With r²SCAN+rVV10, we obtain for a free-standing (011) slab of polar orthorhombic (Pca21) HfO2 with 8 cation layers (bulk P ∥ c, 1×2 cell, 3 × [F⁻(ads) on the +P face, substitutional F_O on the −P face] per 74 Å² cell) (remark: not checked against measurements; it may have no barrier to the lower form; only metastable; the k-mesh can miss a band edge) a bulk-referenced electron affinity (positive polarization face) of 2.64 eV and an electron affinity χ of the negatively poled surface, referenced to the bulk conduction band minimum of 2.02 eV.

With CCSD(T)//ωB97X-D3(BJ), we obtain for the appearance of Br⁺ from gaseous LuBr2 under electron impact (co-products: LuBr + 2 e⁻) (remark: not checked against measurements) a thermodynamic threshold energy at 0 K of 15.39 eV.

With HSE06, we obtain for a W interstitial defect in AlSb (remark: a lower state may be missing; a charge may not be stable; this method missed its lab check) a highest stable charge state of 2 e.

Calculations on the gas-phase reaction Ga(CH2SiMe3)Cl2 → GaCl2 + CH2SiMe3 with a collision-limit estimate on PBE0-D3(BJ) (remark: not checked against measurements) yield a log10 of the upper limit to the high-pressure-limit rate constant (s⁻¹) at 200 °C of -14.9, a log10 of the upper limit to the high-pressure-limit rate constant (s⁻¹) at 300 °C of -8.8 and a log10 of the upper limit to the high-pressure-limit rate constant (s⁻¹) at 400 °C of -4.6.

Calculations on cubic zinc-blende Al0.75Sc0.25N with 2.08% of the cations substituted by Gd (unstressed, disorder represented by a single Al35Sc12GdN48 quasirandom cell) with HSE06 on r²SCAN+rVV10 geometries (remark: not checked against measurements; 4f levels left out) yield a valence band offset relative to the wurtzite phase (anion-aligned) of 0.09 eV and a ΔE_c relative to wurtzite (anion-aligned) of -0.72 eV.

Calculations on one impact of a neutral 50 eV Ar atom on rearranged form of amorphous Si3N4 with NH2 and NH (incident along the normal, on a line that passes 1.12 Å from N 4.2 Å below the top and 0.41 Å from Si 5.2 Å below the top, slab at 0 K) with r²SCAN molecular dynamics (remark: not checked against measurements; one trajectory, not a mean; a learned potential made the glass) yield a final kinetic energy of the scattered Ar atom of 2.74 eV, a percentage of initial kinetic energy retained by the reflected argon of 5.5 %, an exit angle of the scattered Ar from the surface normal of 31 ° and an angle between the incident and final velocities of the scattered Ar of 149 °.

Calculations on Al(iBu)3 adsorbed on bare Cu(111) (coverage 0.67 per nm², intact) with rev-vdW-DF2 (remark: the same calculation in r2SCAN+rVV10 missed its lab check) yield an adsorption energy E_ads (negative = exothermic) of -1.40 eV.

Calculations on an unsupported (100) film with a thickness of 0.66 nm, made of CoSi in P213, cubic (12 at. layers, each face Co/Si-term. and cut 0.87 Å above next Co/Si layer, ordered H(ads) on top face, 5.2 at./nm², T = 300 K, I ∥ lower-conductance in-plane <100>) with RPBE on rescaled r²SCAN geometries (remark: not checked against measurements) yield a ballistic conductance per unit width at E − E_F = -0.2 eV of 2.04 G₀/nm, a ballistic conductance per unit width at E − E_F = -0.1 eV of 2.15 G₀/nm, a ballistic conductance per unit width at E − E_F = +0.1 eV of 3.31 G₀/nm and a ballistic conductance per unit width at E − E_F = +0.2 eV of 3.28 G₀/nm.

Calculations on the gas-phase ion-pair formation e⁻ + GeHEt3 → GeEt3⁺ + H⁻ + e⁻ with ωB97M-V//ωB97X-D3(BJ) (remark: not checked against measurements) yield a thermodynamic threshold energy at 0 K of 8.86 eV.

With B2GP-PLYP-D3(BJ)//ωB97X-D3(BJ), we obtain for the gas-phase dissociative electron attachment e⁻ + SeH(NHMe) → Se(NHMe) + H⁻ (remark: not checked against measurements) a thermodynamic threshold energy at 0 K of 2.14 eV.

Calculations on an O atom (bonded to 1 Ga and 2 Zn; 2.95 Å from the defect) at interstitial H (charge -1; as H on metal; nearest metals Zn at 1.6 Å, Zn at 1.6 Å, In at 2.7 Å, Zn at 3.1 Å and Zn at 3.2 Å) in a-InGaZnO (In:Ga:Zn = 1:3:6) with r²SCAN (remark: such values missed their lab check; a learned potential made the glass; usually not the lowest form at this charge; includes a lasting rearrangement of the glass) yield a ¹⁷O NMR quadrupolar coupling parameter C_Q of 5.28 MHz and an electric-field-gradient (EFG) asymmetry η of 0.05.

Calculations on a Ni atom occupying a Zn lattice site in ZnSe (spin magnetic moments of 2 and 1 μB in charge states 0 and -1, respectively) with DD-r²SCAN (remark: such values missed their lab check) yield a reorganization energy in charge state 0, from the optimized geometry of charge state -1 of 0.21 eV, a S_HR in charge state 0, from the geometry of charge state -1 of 12, an effective phonon energy at charge 0, 0/-1 configuration coordinate of 16 meV, a reorganization energy in charge state -1, from the optimized geometry of charge state 0 of 0.21 eV, a S_HR in charge state -1, from the geometry of charge state 0 of 11 and an effective phonon energy at charge -1, 0/-1 configuration coordinate of 16 meV.